DFT results

Crystal, System, Functional, Remark, E_ads before reaction (negative = bound) [eV], ΔE from the separated reactants to the product [eV], "ΔE_rxn (separated reactants → product, most favourable site found) [eV]"
"amorphous-phase SiO2, θ(F) = 4.1 nm⁻²", "etch step (*O)2SiF2 + Cl(g) → (*O)SiClF2 + *O• (Cl• breaking the Si-O back bond, from the Si side; once the site has reacted with 1 HF), at a site where one Si atom starts bonded to F at 1.56, F at 1.57, O at 1.60, O at 1.60 Å, 1.45 nm² cell", RPBE//r2SCAN+rVV10, "not checked against measurements; one patch of a glass that a learned potential made; one site of one small amorphous model; the surface is metastable, as it has a lower form; without the halogen atom's spin-orbit coupling", 0.24, 1.28, 1.14